Calculated properties

optB88-vdW run on MgSn₄GeO₆ in Pmm2, no. 25, N_O (next to 2 Mg), substituted fraction x = 1/12 (remark: doubtful: it includes the strain energy of another functional's geometry) finished: substitution energy = 4.33 eV